Computed values

BaHfP2 (R-3m); SevenNet-0 (machine-learned potential); E_f -1.06 eV atom⁻¹